Computed values

1. Ge1 Hf1 O6 Si1 (space group #3): GGA-PBEsol (remark: doubtful) hole effective mass mh* harmonically averaged over directions 2.503 m0
2. F6 K2 Sn1 (space group #147): optB88-vdW (remark: doubtful) hole effective mass mh* harmonically averaged over directions 4.787 m0
3. Ge1 Mg2 N4 Si1 (space group #4): optB88-vdW hole effective mass mh* harmonically averaged over directions 1.617 m0
4. SbI3Cl8 (space group P-1), -0.5% uniaxial strain along [100]: PBE+D3(BJ) (remark: doubtful) hole effective mass mh* harmonically averaged over directions 2.974 m0
5. Bi1 Sb5 Se9, 2D sheet, +2.4% uniaxial strain in its plane, at right angles to a shortest lattice vector: GGA-PBEsol (remark: doubtful) hole effective mass mh* harmonically averaged over directions 0.591 m0
6. S5 Se3 W4 (space group #156), -3% biaxial strain in the (0001) plane: GFN1-xTB (tight binding) (remark: doubtful) hole effective mass mh* harmonically averaged over directions 1.290 m0
7. Ca2 N2 Zn1 (space group #139), +0.8% biaxial strain in the (001) plane: GGA-PBE hole effective mass mh* harmonically averaged over directions 0.808 m0, energy difference ΔE with respect to the unstrained lattice 0.799 meV/atom, average in-plane stress (tensile positive) 1.234 GPa
8. Hf1 O6 Pb2 Ti1 (space group #123), at 4 GPa: LDA+U hole effective mass mh* harmonically averaged over directions 0.423 m0
9. Mo1 S1 Te1, 2D sheet, -1% uniaxial strain along a shortest lattice vector: r²SCAN hole effective mass mh* harmonically averaged over directions 4.425 m0, energy difference ΔE with respect to the unstrained lattice 1.129 meV/atom, σ2D (uniaxial, tensile positive) -1.108 N/m
10. Si2N2O (space group Cmc21), +2.4% biaxial strain in the (010) plane, other dimensions held: mBJ hole effective mass mh* harmonically averaged over directions 2.304 m0
11. Br6 Ge1 K2 (space group #225): r²SCAN (remark: doubtful) hole effective mass mh* harmonically averaged over directions 1.090 m0
12. Rb4Pd3Ni3S8 (space group C2): r2SCAN+rVV10 hole effective mass mh* harmonically averaged over directions 2.461 m0
13. Ga3 O7 P1 (space group #160), +2% biaxial strain in the (0001) plane: GGA-PBE hole effective mass mh* harmonically averaged over directions 3.040 m0
14. Sc2SeTe2 (space group R3m): revPBE hole effective mass mh* harmonically averaged over directions 0.260 m0
15. Ge1 Li2 O6 Te1 (space group #146), -0.5% biaxial strain in the (11-20) plane: GGA-PBE (remark: doubtful) hole effective mass mh* harmonically averaged over directions 2.086 m0
16. Ba2 O6 Sn1 Zr1 (space group #123): GGA-PBE (remark: doubtful) hole effective mass mh* harmonically averaged over directions 1.152 m0
17. Ge5 Si3 (space group #160), +1.5% biaxial strain in the (0001) plane: LDA (remark: doubtful: the gap is so narrow that the bands may be inverted) hole effective mass mh* harmonically averaged over directions 0.116 m0
18. Sb2 Sn1 Te4, 2D sheet: r²SCAN hole effective mass mh* harmonically averaged over directions 0.167 m0
19. GaAlAs2 (space group P3m1), +3.6% biaxial strain in the (0001) plane, other dimensions held: GGA-PBE hole effective mass mh* harmonically averaged over directions 0.072 m0, energy difference ΔE with respect to the unstrained lattice 27.99 meV/atom, average in-plane stress (tensile positive) 4.925 GPa
20. LiAuCl2 (space group R-3m), on the lattice of LiAgCl2: PBE+D3(BJ) hole effective mass mh* harmonically averaged over directions 0.930 m0
21. Li2 Nb1 O6 Ta1 (space group #146), -1.6% uniaxial strain along [0001]: GGA-PBE hole effective mass mh* harmonically averaged over directions 2.063 m0, energy difference ΔE with respect to the unstrained lattice 1.888 meV/atom, uniaxial normal stress (compression negative) -3.244 GPa
22. F6 Ni1 Pt1 (space group #148), +1.5% biaxial strain in the (0001) plane: LDA (remark: doubtful) hole effective mass mh* harmonically averaged over directions 4.643 m0
23. O8 Si3 Ti1 (space group #156), +4.5% biaxial strain in the (10-10) plane: GGA-PBEsol hole effective mass mh* harmonically averaged over directions 1.413 m0, energy difference ΔE with respect to the unstrained lattice 43.65 meV/atom, average in-plane stress (tensile positive) 8.385 GPa
24. In1 Sb1 Se3 (space group #160), -1.5% biaxial strain in the (0001) plane: PBEsol+D3 hole effective mass mh* harmonically averaged over directions 0.284 m0, energy difference ΔE with respect to the unstrained lattice 3.440 meV/atom, average in-plane stress (tensile positive) -1.460 GPa
25. Cd1 K4 P2 (space group #166), +0.8% uniaxial strain along [11-20]: GGA-PBEsol (remark: doubtful) hole effective mass mh* harmonically averaged over directions 2.211 m0
26. Ca1 Mg2 Sb2 (space group #164), on the lattice of CaMg2Bi2: r²SCAN hole effective mass mh* harmonically averaged over directions 0.256 m0, Hill-averaged shear modulus GH 25.44 GPa, E_Hill 60.99 GPa, elastic stiffness coefficient c11 71.37 GPa, elastic stiffness coefficient c12 20.10 GPa
27. SnMgO2, sheet, -1% biaxial strain in its plane: GGA-PBEsol (remark: doubtful) hole effective mass mh* harmonically averaged over directions 1.581 m0
28. Ge2 S1 Te1 (space group #8), -1% biaxial strain in the (100) plane: GGA-PBEsol (remark: doubtful) hole effective mass mh* harmonically averaged over directions 0.087 m0
29. alpha-BeCl₂ (space group #72), +4.5% uniaxial strain along [001], other dimensions held: rev-vdW-DF2 hole effective mass mh* harmonically averaged over directions 2.641 m0, energy difference ΔE with respect to the unstrained lattice 9.241 meV/atom, uniaxial normal stress (compression negative) 3.179 GPa
30. Hf1 O6 Sr2 Ti1 (space group #225), +2.4% biaxial strain in the (001) plane: mBJ hole effective mass mh* harmonically averaged over directions 1.536 m0
31. cubic CsPbCl3 (space group Pm-3m): SCAN hole effective mass mh* harmonically averaged over directions 0.197 m0
32. N8 Si5 Zr1 (space group #6): GGA-PBEsol hole effective mass mh* harmonically averaged over directions 1.193 m0